Simulation summary

intermetallic TiPd₂Pt₉ in P4/mmm; r2SCAN; energy of formation -0.36 eV per atom
Na₅U₂Cl₁₂ (sodium uranium chloride) in P1̄; r2SCAN+U; sizes of spin moments (with spin-orbit coupling, U) 2.18 μB; net spin moment (with spin-orbit coupling) 4.77 μB per formula unit
intermetallic La₂PdAu in P2₁/m; r2SCAN; bulk modulus 70 GPa
intermetallic CaPt₂In₂ in P2₁/m; r2SCAN; width of hyperbolic range 0.00 eV; mean interband ε2 from 800 to 2500 nm 36
intermetallic Y₃Rh₂IrZn₃ in P6̄2m; r2SCAN; electrons per atom (filled shells, Zn 3d) 10; band centre from the Fermi level (filled shells, Zn 3d) -7.24 eV
intermetallic CuIn₃Sn in C2/m; r2SCAN; energy of formation 0.04 eV per atom
NaCa2PuTe4 in P2/m; r2SCAN+rVV10 shifted to the HSE06 gap; refractive index at long wavelengths 2.52; electronic permittivity 6.37; refractive index at 589 nm 2.72; birefringence at long wavelengths 0.123; birefringence at 589 nm 0.155; onset of direct absorption at 1 per μm 1.75 eV
intermetallic Sr₂AgSn₆ in Amm2; r2SCAN; unscreened plasma energy of free electrons 4.59 eV; least unscreened plasma energy over polarisations 1.51 eV; lowest plasmon 12.31 eV; plasmonic quality −ε1/ε2 at 633 nm 0.23; sunlight absorbed by an opaque piece 35 %; daylight through a 10 nm film 27 %